According to r2SCAN+rVV10//rev-vdW-DF2, the reaction SiCl3F* → SiCl3* + F* on Si-terminated C54-TiSi2(111) (remark: the same calculation in rev-vdW-DF2 missed its lab check; DFT didn't follow the whole path) has an activation energy (Ea) relative to the adsorbed reactant state of 0.84 eV and a transition-state level on the energy profile, with the gas-phase reactant as zero of 0.46 eV.

According to rev-vdW-DF2, the reaction cyclo[CH2CH2CHCHCH]* → CpH* + H* on Si-terminated NiSi2(111) (remark: this method missed its lab check; the barrier may be too low, as DFT didn't follow the whole path) has an activation energy (Ea) relative to the adsorbed reactant state of 1.08 eV.